Simulation summary

Crystal; Symmetry; Case; Method; Result
ZnInGaO₄; R3m, #160; -; r²SCAN; formation energy from the elements -1.88 eV/atom
Ca6GaN5; P63/mcm; (10-11) surface, ending in CaN over Ca; r²SCAN; calculated surface electronic gap 0.10 eV